First-principles data

At the r²SCAN level, monoclinic SnCu6 (P21/m, #11) shows a formation enthalpy of 0.03 eV per atom.
At the r²SCAN+rVV10 level, tetragonal SnCd2Sc (P4/mmm, #123) shows a computed band gap of 0.00 eV.
According to r²SCAN, the (10-11) surface of Ca3Ni5 (P63/mmc) has a γ_surf of 1.09 J m-2.
According to r²SCAN, orthorhombic Cu4O (Cmme, #67) has a mass density of 7.38 g/cc, a decomposition energy (negative if stable) of 47 meV/atom, an atomization energy per atom of 3.95 eV per atom and a total DOS at the Fermi energy of 0.13 per eV per atom.
At the HSE06 level, monoclinic FeAg2SbC2O4F12 (Cm, #8) shows a computed smallest direct band-gap energy E_g,dir of 2.70 eV.
At the r²SCAN+rVV10 level, a hexagonal Cr3TeSe2(10-11) slab (P63/mmc, #194) shows a γ_surf of 0.74 J m-2.
At the r²SCAN level, orthorhombic Mg3Cs4F10 (Cmce, #64) shows a total magnetic moment per atom of 0.00 μB per atom.
According to r²SCAN, Mo2Be17 (R-3m) has an atomic volume of 8.5 Å³/atom.
According to r²SCAN, a trigonal VCr2MnTe6(2-1-12) slab (P-31c, #163) has a γ_surf of 0.47 J m-2.
At the r²SCAN+rVV10 level, tetragonal ordered Mg0.5Zn0.5Sb (P4/nmm, #129) shows a formation enthalpy of -0.05 eV per atom.
At the r²SCAN level, antiperovskite AlLu3C shows a formation enthalpy of -0.58 eV per atom.
According to r²SCAN+rVV10, trigonal CrTe3 (P-31m, #162) has a total magnetic moment per atom of 0.00 μB per atom.
At the r²SCAN+U level, monoclinic Fe10CoMg4O20 (C2/c, #15) shows a formation enthalpy of -2.00 eV per atom.
At the r²SCAN level, a rhombohedral AlInMnCrTi4(01-15) slab (R3m, #160) shows a γ_surf of 1.96 J m-2.
According to r²SCAN+U+rVV10, MgSn2O5 (Cc) (no spin) has a formation enthalpy of -2.22 eV per atom.
At the r²SCAN level, tetragonal Au2RaS2 (I41/amd, #141) shows a mass density of 7.92 g/cc, a decomposition energy (negative if stable) of -80 meV/atom and an atomization energy per atom of 3.90 eV per atom.